1. InGaZnO<sub>4</sub> in a low-density amorphous state at 5.53 g/cm³, In atom (with a share of the trapped electrons; neighbours O at 2.14, 2.21, 2.30 and 2.42 Å; nearest metal Zn at 2.61 Å; 4.13 Å from the defect) at an O vacancy holding one H (charge -1; as H on metal; the missing O was bonded to 1 Ga and 2 Zn; nearest metals Ga at 1.6 Å, Zn at 2.4 Å, Zn at 2.8 Å, Zn at 3.3 Å and Ga at 3.3 Å): LAK ΔSCF on r2SCAN geometries (remark: not checked against measurements; a learned potential made the glass; metals trap two of the electrons, and in HSE06 such forms are almost never as stable as charge +1; without the cell's charged background, about 0.2 eV higher per unit of positive charge) indium 3d core-level binding energy minus its mean value in the film without defects 0.05 eV
2. a shorted capacitor of wurtzite Al0.67Sc0.33N (0001) between C-ended TiC(111) electrodes, 8 cation planes thick, ordered alloy with zigzag chains of the rarer cation, rock-salt TiC strained to fit the film, single domain: RPBE on r2SCAN+rVV10 geometries (remark: the same calculation in HSE06 missed its lab check; the electrode is strained by up to 7.1%; an electrode reconstructed; an interface reacted; a band edge is near the Fermi level in r2SCAN+rVV10, so carriers may spill into the film) electron Schottky barrier height with polarization pointing away from the interface 2.61 eV, E<sub>C</sub> − E<sub>F</sub> at the interface that the polarisation points towards 1.21 eV, hole SBH at the interface on the tail side of the polarization vector -0.06 eV, Schottky barrier for holes Φ<sub>Bp</sub> (P toward the contact) 1.35 eV